Crystal; Symmetry; Theory; Result
Cd3HgSe2Te2; Amm2; PET-OMat-S (machine-learned potential); "isotropic shear modulus μ (Hill approximation) 13.83 GPa; E_Hill 37.08 GPa; ν_VRH 0.341; polycrystalline longitudinal sound velocity 3.107 km/s; S-wave velocity of the polycrystalline material 1.526 km/s; θD from the mean sound velocity 158.7 K"
In4GaYN6; P3; GFN1-xTB (tight binding); "isotropic shear modulus μ (Hill approximation) 18.45 GPa; E_Hill 49.88 GPa; stiffness matrix element C11 99.70 GPa; stiffness matrix element C12 58.20 GPa; stiffness matrix element C13 23.99 GPa; stiffness matrix element C33 98.70 GPa"